Mn3SeO6 (space group R3), at the lattice parameters of Mn3WO6 by DFT-PBEsol => net spin moment 0.70 μB per atom